Computed values

Task: estimate the HSE06 result for CuAgZnSnS4 (space group No. 82).
Answer: energy of mixing ΔE_mix (reference states: Cu2ZnSnS4 and Ag2ZnSnS4, both in space group I-42m) 6.650 meV atom⁻¹